When the second transition state in the aqueous cleavage of the Si-Si bond of SiF-Si at a corner of a ten-atom cage cut from silicon and capped with H, as on a (111) face (a cluster model of silicon) by OH⁻ with N(CH3)4⁺ (3 further explicit waters, etchant at 1 mol/L, its parts already together, associative path; at this point: Si-Si breaks and H transfer) is calculated with B3LYP-D4/C-PCM, the d(Si–Si) for the bond to the leaving group is 4.075 angstrom and the imaginary-mode frequency ν_i (magnitude) is 790 cm⁻¹.
We ran B3LYP-D4/C-PCM on the first transition state in the aqueous cleavage of the Si-Si bond of SiHF-Si on an edge of a ten-atom cage cut from silicon and capped with H, as on a (100) face (a cluster model of silicon) by acid hydrolysis with H3O⁺ (3 further explicit waters, etchant at 1 mol/L, associative path; at this point: Si-O forms and 2 H transfers) and found that its d(Si–Si) for the bond to the leaving group is 2.419 angstrom, its imaginary-mode frequency ν_i (magnitude) is 112 cm⁻¹, its length of the partially formed Si-O bond is 1.965 angstrom and its ∠(incoming group···central atom–leaving group) is 87 degrees.
We ran B3LYP-D4/C-PCM on the second intermediate in the aqueous cleavage of the Si-Si bond of Si(OH)3-Si(SiH3)3 (a cluster model of silicon) by water (3 further explicit waters, in pure water, associative path; at this point: with the bond broken and a new group on the center) and found that its d(Si–Si) for the bond to the leaving group is 4.308 angstrom.
When the second transition state in the aqueous oxidation of the Si-Si bond of Si(OH)F-Si on an edge of a ten-atom cage cut from silicon and capped with H, as on a (100) face (a cluster model of silicon) by H2O2 with NH3 (3 further explicit waters, etchant at 1 mol/L, its parts already together, multistep oxidation; at this point: Si-O forms, Si-Si breaks, O-O breaks and H transfer) is calculated with B3LYP-D4/C-PCM, the d(Si–Si) for the bond to the leaving group is 2.501 angstrom and the imaginary-mode frequency ν_i (magnitude) is 332 cm⁻¹.